Calculated properties

NaLaTe2 [R-3m] by MS0 -> mean electron mass 0.52 m_e